First-principles data

Calculations on an O atom (of a hydroxyl; neighbours Zn at 1.97 Å (which has 4 O), Zn at 2.02 Å (4 O), In at 2.24 Å (6 O); H at 1.006 Å; 1.01 Å from the defect) at interstitial H (charge +1; as a hydroxyl; nearest metals Zn at 2.2 Å, Ga at 2.4 Å, Zn at 2.4 Å, In at 2.6 Å and In at 2.8 Å) in amorphous multicomponent oxide with In, Ga and Zn cations in a mole ratio of 2:1:1 with LAK ΔSCF on r2SCAN geometries (remark: a learned potential made the glass; without the cell's charged background, about 0.2 eV higher per unit of positive charge) yield an O 1s binding energy relative to the average for oxygen in the defect-free film of 1.72 eV.
With RPBE//rev-vdW-DF2, we obtain for SiHN(C(CH3)(NCH3))(CH3) on Ru(10-11) (remark: the same calculation in rev-vdW-DF2 missed its lab check; some starts fell apart, so it may be short-lived) a reaction energy of formation from gaseous CH4, NH3, SiH4 and H2 of 3.19 eV.
Calculations on an O atom (bonded to 4 In; 3.37 Å from the defect) at interstitial H (charge +1; as a hydroxyl; nearest metals In at 2.6 Å, In at 2.7 Å, In at 2.8 Å, In at 2.9 Å and In at 3.0 Å) in amorphous In-Ga-O with In:Ga = 3:1 with r²SCAN (remark: not checked against measurements; a learned potential made the glass; includes a lasting rearrangement of the glass; without the cell's charged background, about 0.2 eV higher per unit of positive charge; with the core hole its sign may differ) yield an O 1s BE shift (initial state only) vs. mean O BE of the defect-free film of 0.14 eV and an O 1s binding energy shift without final-state effects, relative to the same atom in the absence of the defect of -0.07 eV.
With rev-vdW-DF2, we obtain for MoCl4(g) + 3 SiH3N(CH3)2(g) → MoSi2(s) + SiCl4(g) + 3 CH3NCH2(g) + 6 H2(g) (remark: this method missed its lab check, putting depositions too far uphill) a reaction energy (electronic) of -0.04 eV, a reaction free energy ΔG(T = 200 °C, p_i = 1 bar for each gas) of -3.88 eV, a reaction free energy ΔG(T = 300 °C, p_i = 1 bar for each gas) of -4.53 eV and a reaction free energy ΔG(T = 400 °C, p_i = 1 bar for each gas) of -5.20 eV.